Computed values

HSE06 predicts that the Hg_Al defect in wurtzite AlN (net spin 1 μB at charge 0 and 0 μB at charge -1) (remark: such values missed their lab check) has a structural relaxation energy of the q = 0 state from the atomic positions of the q = -1 state of 0.55 eV, a Huang–Rhys factor S for relaxation in charge state 0 from the geometry of charge state -1 of 15, an effective mode energy in charge state 0, one-dimensional 0/-1 configuration coordinate of 26 meV, a structural relaxation energy of the q = -1 state from the atomic positions of the q = 0 state of 0.59 eV, a Huang–Rhys factor S for relaxation in charge state -1 from the geometry of charge state 0 of 16 and an effective mode energy in charge state -1, one-dimensional 0/-1 configuration coordinate of 28 meV.

HSE06 predicts that the Li_Hf defect in monoclinic HfO2 [P21/c] (net spin 2 μB at charge +1 and 1 μB at charge 0) (remark: the same atoms are lower as another defect; from an extrapolated curve; such values missed their lab check) has a structural relaxation energy of the q = +1 state from the atomic positions of the q = 0 state of 1.29 eV and a Huang–Rhys factor S for relaxation in charge state +1 from the geometry of charge state 0 of 34.

HSE06 predicts that the P_C–Va_Si complex in 4H-SiC (on the hexagonal site of C and the quasi-cubic site of Si, net spin 1 μB at charge -2 and 0 μB at charge -3, in a metastable form at charge -3) (remark: the same atoms are lower as another defect; such values missed their lab check) has a structural relaxation energy of the q = -2 state from the atomic positions of the q = -3 state of 0.32 eV, a Huang–Rhys factor S for relaxation in charge state -2 from the geometry of charge state -3 of 6.7, an effective mode energy in charge state -2, one-dimensional -2/-3 configuration coordinate of 38 meV, a structural relaxation energy of the q = -3 state from the atomic positions of the q = -2 state of 0.35 eV, a Huang–Rhys factor S for relaxation in charge state -3 from the geometry of charge state -2 of 6.9 and an effective mode energy in charge state -3, one-dimensional -2/-3 configuration coordinate of 42 meV.

HSE06 predicts that the Sb_Si defect in β-Si3N4 (net spin 1 μB at charge 0 and 0 μB at charge -1, in a metastable form at charge 0) (remark: it has rearranged away from the named sites; one charge is never the lowest (negative U); such values missed their lab check) has a structural relaxation energy of the q = 0 state from the atomic positions of the q = -1 state of 0.88 eV, a Huang–Rhys factor S for relaxation in charge state 0 from the geometry of charge state -1 of 12, an effective mode energy in charge state 0, one-dimensional 0/-1 configuration coordinate of 66 meV, a structural relaxation energy of the q = -1 state from the atomic positions of the q = 0 state of 0.96 eV, a Huang–Rhys factor S for relaxation in charge state -1 from the geometry of charge state 0 of 12 and an effective mode energy in charge state -1, one-dimensional 0/-1 configuration coordinate of 74 meV.